First-principles data

formula	symmetry	system	theory	remark	electron affinity [eV]
GaCuPCl(11-20) surface	R3m, #160	film thickness 7.7 Å	HSE06	-	3.31
ordered GaP0.5Sb0.5(11-20) surface	P3m1, #156	film thickness 4.1 Å	LDA	-	4.02
SiGe5(100) surface	I-4m2, #119	hydrogen-terminated film, 8.0 Å thick	LDA	-	2.96
orthorhombic lanthanum scandate(001) surface	-	film thickness 5.6 Å	PBEsol	-	2.15
Ga3PAs2(100) surface	Imm2, #44	film thickness 7.9 Å	PBE+D3	-	3.90
ordered W0.5Mo0.5O3	Pmc21, #26	nanosheet, thickness of 2 layers	LDA	doubtful	8.47
aluminum tantalate (AlTaO4)	C2/m, #12	(110) surface plane, film thickness 3.6 Å	HSE06@PBE	-	2.58
SnScSe2I(100) surface	I-4m2, #119	film thickness 9.0 Å	HSE06	-	4.08
CdSnSeTe	R3m	(11-20) surface, 8.5 Å film	PBEsol	-	3.91
ordered In0.75Ga0.25Se0.75S0.25	Pm, #6	nanosheet, thickness of 3 layers	PBE0@PBE	doubtful	3.88
Al2Ga2GeO8(001) surface	C2/m, #12	film thickness 15.2 Å	PBEsol	-	5.29
silicon (Si)	Ia-3, #206	(110) surface plane, hydrogen-terminated film, 9.4 Å thick	PBE	-	4.00